{"compound": "TiNiTeO6", "space_group": "No. 163", "method": "r2SCAN+U", "electrons per atom (filled shells, Te 5p)": 1.2, "band centre from the valence band top (filled shells, Te 5p) [eV]": -5.53, "electrons per atom (filled shells, O 2p)": 5.0, "band centre from the valence band top (filled shells, O 2p) [eV]": -2.61}
{"compound": "W8CuY5O32", "space_group": "No. 5", "method": "DFT-r2SCAN", "electron density of states mass [m_e]": 3.3, "effective density of conduction states at 300 K [per cm³]": 1.5e+20, "distance to the next conduction band [eV]": 0.28, "hole density of states mass [m_e]": 19, "effective density of valence states at 300 K [per cm³]": 2.1e+21, "distance to the next valence band [eV]": 0.21}
{"compound": "Sn3Ir2NiSc3", "space_group": "No. 189", "method": "DFT-r2SCAN", "absorption of a small sphere in water (400 to 700 nm) [μm²/μm³]": 11, "absorption of a small sphere in water (700 to 1350 nm) [μm²/μm³]": 4.0}
{"compound": "SiP2O7", "space_group": "P63/m", "method": "DFT-r2SCAN", "shear modulus [GPa]": 74.3, "Young's modulus [GPa]": 177, "Poisson ratio": 0.19, "density [g/cm³]": 2.89, "hydrostatic bulk modulus [GPa]": 84.9, "universal anisotropy index": 1.1, "experimental value": "SiP2O7 (AIII, monoclinic, P21/c): density = 3.046 g/cm³ (single crystal, X-ray density, X-ray diffraction)"}
{"compound": "HfLa2N2S2", "space_group": "No. 139", "method": "DFT-r2SCAN", "electron mass (in the ab plane) [m_e]": 0.39, "electron mass (along c) [m_e]": 0.83}
{"compound": "ZnCu2Pt", "space_group": "No. 123", "method": "DFT-r2SCAN", "volume [Å³/atom]": 12.9}
{"compound": "Sc4Ge3", "space_group": "No. 220", "method": "DFT-r2SCAN", "colour CIELAB (L*)": 75, "colour CIELAB (a*)": -2, "colour CIELAB (b*)": 5, "colour CIELAB (C*)": 5}
{"compound": "Sr6Au2NS", "space_group": "P21/c", "method": "r2SCAN+rVV10", "mean Bader basin volume (Sr) [Å³]": 22.6, "mean Bader basin volume (Au) [Å³]": 53.7, "mean Bader basin volume (N) [Å³]": 22.4, "mean Bader basin volume (S) [Å³]": 34.3}
{"compound": "Na3ScB2O6", "space_group": "No. 14", "method": "DFT-r2SCAN", "quadrupole coupling size (B) [MHz]": 2.63, "highest NQR line (B) [MHz]": 1.31}
{"compound": "Mo2RuTe4", "space_group": "No. 1", "method": "r2SCAN+rVV10", "mean Bader basin volume (Ru) [Å³]": 16.1, "mean Bader basin volume (Mo) [Å³]": 14.8, "mean Bader basin volume (Te) [Å³]": 32.7}
{"compound": "IrZrHf", "space_group": "No. 62", "method": "DFT-r2SCAN", "states at the Fermi level per eV per atom of its element (Hf 5d)": 0.70, "states at the Fermi level per eV per atom of its element (Zr 4d)": 0.79, "states at the Fermi level per eV per atom of its element (Ir 5d)": 0.25}
{"compound": "pyrite-type iridium ditelluride", "method": "DFT-r2SCAN", "nearest neighbours (Ir–Te) [Å]": 2.68}